According to r²SCAN, interstitial Cu in monoclinic HfO2 [P21/c] (charge +1) has a smallest eigenvalue of the on-site force-constant matrix of Cu of 2.5 eV/Å², an intermediate principal value of the onsite force-constant tensor Φ_ii of the copper atom of 11.6 eV/Å² and an on-site force constant of Cu along the stiffest direction of 18.9 eV/Å².